First-principles data

According to r2SCAN+rVV10, Pm-3m MgAu(111) on I-42m Ag2ZnSnS4(001) has a shortest interatomic distance across the interface of 2.50 Å and an interface dipole (ID) of -0.769 eV.
At the r2SCAN level, Sn2Mg5Ba (No. 71) shows a bulk resistivity at room temperature of 70.8 micro-ohm cm.